At the PET-MAD-S 1.6 (machine-learned potential) level, a neutral missing C atom (site 3 of 3) in C3HfNbTa (Imm2, orthorhombic) (vs. pure elements, 30 atoms/cell) shows a formation energy of 0.99 eV.
At the PBEsol+D3(BJ) level, a neutral Li interstitial in AsKSn (P6_3mc, hexagonal) (vs. pure elements, 24 atoms/cell) (remark: doubtful: it includes the strain energy of another functional's geometry) shows a formation energy of 0.18 eV.
According to PET-OMat-S+D3(BJ) (machine-learned potential), a neutral H interstitial in W4SSe7 (P3m1) (36-atom cell, from the pure elements) has a formation energy of 0.47 eV.
At the PET-OMat-S (machine-learned potential) level, a neutral Co antisite on the Al site in Al3Co4Fe (Im-3m, cubic) (vs. pure elements, 32 atoms/cell) shows a formation energy of 1.65 eV.
At the GGA-PBE level, a neutral missing Cd atom in CdGe2Li2Sn (R3m, rhombohedral) (vs. pure elements, 24 atoms/cell) (remark: doubtful: it includes the strain energy of another functional's geometry) shows a formation energy of 1.15 eV.
According to GGA-PBEsol, a neutral S antisite on the Se site in a sheet of PtSSe (vs. pure elements, 36 atoms/cell) has a formation energy of -0.14 eV.
At the PET-OMat-S (machine-learned potential) level, a neutral missing Se atom in a sheet of ordered SnSe0.5S1.5 (vs. pure elements, 36 atoms/cell) (remark: doubtful: the cell's symmetry or starting geometry may have kept it from a lower structure) shows a formation energy of 1.80 eV.
At the GGA-PBEsol level, a neutral missing O atom (site 8 of 8) in Ba4FeNiO8 (Pc, monoclinic) (vs. pure elements, 28 atoms/cell) (remark: doubtful: it includes the strain energy of another functional's geometry) shows a formation energy of 1.94 eV.
At the GGA-PBE level, a neutral Ta vacancy in a sheet of TaSe2 (36-atom cell, Se-rich) shows a formation energy of 2.00 eV.
At the GGA-PBEsol level, a neutral missing Te atom in altaite (lead telluride) (in the tellurium-rich limit, using a cell of 32 atoms) (remark: doubtful) shows a formation energy of 2.11 eV.
According to GGA-PBEsol, a neutral native Nb interstitial in C3NbSi2 (P3m1, trigonal) (vs. pure elements, 24 atoms/cell) has a formation energy of 4.06 eV.
According to DFT-LDA, a neutral missing Se atom (site 2 of 3) in ordered ZnS0.5Se0.5 (P3m1, trigonal) (vs. pure elements, 36 atoms/cell) (remark: doubtful: it includes the strain energy of another functional's geometry) has a formation energy of 3.75 eV.
According to r2SCAN meta-GGA, a neutral missing La atom in rhombohedral lanthanum oxyfluoride (vs. pure elements, 24 atoms/cell) has a formation energy of 14.69 eV.
At the GGA-PBEsol level, a neutral missing Y atom in AlC2GaY6 (Fm-3m, cubic) (vs. pure elements, 30 atoms/cell) shows a formation energy of 3.88 eV.
At the PET-OMat-S (machine-learned potential) level, a neutral C vacancy in Zr2AlC MAX phase (P63/mmc) (32-atom cell, from the pure elements) shows a formation energy of 2.92 eV.
At the GGA-PBEsol level, a neutral Na vacancy in NaAlGe (P4/nmm) (24-atom cell, from the pure elements) (remark: doubtful: it includes the strain energy of another functional's geometry) shows a formation energy of 1.00 eV.
According to BLYP, a neutral missing N atom (next to 2 Hf and 4 Ti) in ordered Hf0.5Ti0.5N (P4/mmm, tetragonal) (vs. pure elements, 32 atoms/cell) (remark: doubtful: it includes the strain energy of another functional's geometry) has a formation energy of 3.21 eV.
At the r2SCAN meta-GGA level, a neutral missing I atom (next to 3 Cd) in CdI4Pb (R-3m, rhombohedral) (vs. pure elements, 24 atoms/cell) (remark: doubtful: it includes the strain energy of another functional's geometry) shows a formation energy of 3.03 eV.
According to GGA-PBE, a neutral missing Ga atom in AlGaIn2O6 (R3, rhombohedral) (vs. pure elements, 40 atoms/cell) has a formation energy of 8.42 eV.
At the SevenNet-0+D3(BJ) (machine-learned potential) level, a neutral Sn vacancy in HfSnO4 (Cmmm) (under -0.75% of biaxial strain in the (001) plane ({001} on the underlying tetragonal axes), 24-atom cell, from the pure elements) shows a formation energy of 11.14 eV.
According to PET-OMAD-S (machine-learned potential), a neutral Cu vacancy (site 2 of 4) in Mg3Cu5 (C222) (32-atom cell, Mg-rich) has a formation energy of 0.65 eV.
At the PET-OMat-S (machine-learned potential) level, a neutral native Ge interstitial in Ge (germanium) (P-3m1, trigonal) (vs. pure elements, 36 atoms/cell) shows a formation energy of 2.45 eV.
At the SevenNet-0 (machine-learned potential) level, a neutral missing B atom (site 4 of 4) in AlB4InN6 (Cm, monoclinic) (vs. pure elements, 36 atoms/cell) shows a formation energy of 5.90 eV.
According to PW91, a neutral Pb vacancy in SnPbTe2 (P4/nmm) (32-atom cell, from the pure elements) (remark: doubtful: it includes the strain energy of another functional's geometry) has a formation energy of 1.14 eV.